DFT results

Formula & System & Method & Remark & I_IR per cell (E ⊥ surface) [km/mol] \\
\hline
otherwise H-covered Si(110) & band of the bend of SiH bonded to Ge and two Si (2 modes per cell) at the reacting site before the step Cl* + H* → HCl(g) (at two bonded surface atoms (Si-Cl and Ge-H)), 1.3 nm² cell & DFT-PBEsol & not checked against measurements & 1.1 \\